Calculated properties

| compound | symmetry | case | theory | result |
|---|---|---|---|---|
| Ir | Fm3̄m | Al solute atom at the (111) surface, Al adsorbed against a close-packed step (type B, triangular microfacet), adatom spacing 8.1 Å along the step, unreconstructed vicinal (332) with 12.5 Å terraces | PBEsol | height relative to the unrelaxed step edge -0.21 Å; lateral offset from the unrelaxed step edge toward the lower terrace 2.14 Å; d_min(Al-Ir) 2.47 Å |
| TiN | Fm3̄m | atomic O_ads on the (100) face, O adsorbed at the step of unreconstructed (501) (step line along [010], 10.5 Å terraces), one per 8.4 Å of step, bonded to 1 Ti of the step foot and 1 Ti of the step edge | PBEsol | height relative to the unrelaxed step edge -0.04 Å; lateral offset from the unrelaxed step edge toward the lower terrace 1.84 Å; d_min(O-Ti) 1.81 Å |